{"compound": "interfacial Si dangling bond (O₂Si back-bonds) at the Si(111)/SiO2 interface", "system": "1.4 Å into the amorphous SiO2 from interface 1, total charge 0, reaction: Si• + NH3 → Si-NH2 + H", "method": "r2SCAN+rVV10", "remark": "one path at one site in one model; the released atom ends up bonded, not free; an end point may not be fully relaxed; the path dips below its end; not checked against measurements", "E_FS − E(DB⁰) − E(NH3, gas) [eV]": -1.02}
{"compound": "a Si dangling bond (backed by two O and one Si) near the interface of SiO2 on Si0.75Ge0.25(110) strained to Si", "system": "1.4 Å into the amorphous SiO2 from interface 1, total charge 0, reaction: Si• + NH3 → Si-NH2 + H", "method": "r2SCAN+rVV10", "remark": "one path at one site in one model; the released atom ends up bonded, not free; an end point may not be fully relaxed; the path dips below its end; not checked against measurements", "E_FS − E(DB⁰) − E(NH3, gas) [eV]": -0.52}